First-principles data

According to PBE, TiSiO4 in P-3m1 has an energy of formation of -2.85 eV/atom. According to PBEsol, a two-dimensional structure of PtSSe (-0.8% biaxial strain in its plane) (remark: without LO-TO splitting) has a top optical phonon of 322 cm-1. At the LDA (VWN) level, K2PdF4 in P4/mmm shows a calculated smallest direct gap of 1.418 eV. According to PBEsol, CsLaCl4 in R-3m has a lowest optical phonon at the zone centre (negative if imaginary) of 44.32 cm⁻¹.